Task: estimate the r2SCAN+rVV10 result for the etch step *RuF3 + *F → RuF4(g) (the Ru is an adatom, and takes F from the terrace) on Ru(10-10) at a terrace loading of 1.1 F/nm² (0.92 nm² cell) (remark: r2SCAN+rVV10's magnetism here may be an artefact).
Answer: transition-state Bader charge of the reacting F atom -0.68 e